First-principles data

## MnFeO3 in P-1
r2SCAN+U results
theoretical density: 5.17 g/cc
energy above the lowest-energy combination of other phases: 24 meV/atom
lab value: MnFeO3 (bixbyite, Ia-3): density = 5.032 g/cm³ (X-ray)

## Mn3Si3B2O12 in Ia-3d
r2SCAN+U results
bulk modulus K: 207 GPa

## CeIr5 in F-43m
r2SCAN results
magnetic moment: 0.00 μB per atom

## Mn2GeO5 in P-1
r2SCAN+U+rVV10 results
V/N: 10.1 Å3/atom

## PbSe2 in I4/mcm
r2SCAN results
theoretical density: 7.41 g/cc
energy above the lowest-energy combination of other phases: 43 meV/atom
cohesive energy per atom: 3.03 eV per atom

## RbCuCrS3 in Cmcm
r2SCAN results
theoretical density: 3.91 g/cc
energy above the lowest-energy combination of other phases: 51 meV/atom
cohesive energy per atom: 3.73 eV per atom
total density of states (TDOS) at E_F: 0.55 per eV per atom

## CrVMo2O6 in R3
r2SCAN+U+rVV10 results
remark: the magnetic order is undecided
max. atomic moment: 2.44 μ_B
spontaneous magnetization: 0.00 T
energy of the lowest non-ferromagnetic order relative to the ferromagnetic state: -158.6 meV per magnetic atom

## La3BN4(11-20) surface in R-3c, against: water
r2SCAN results
semilocal ionisation potential IP = E_vac − E_V: 2.64 eV
semilocal EA: 1.13 eV

## Na2TlVO4 in I-42m
r2SCAN+rVV10 results
V/N: 15.1 Å3/atom

## CsCaRh4As4 in P4/mmm
r2SCAN results
V/N: 21.3 Å3/atom

## YMn7O12 in Im-3
r2SCAN+U results
formation energy from the elements: -2.25 eV per atom

## Si3O4(OH)4 in C2
r2SCAN results
high-frequency dielectric constant ε_∞ (r2SCAN): 2.22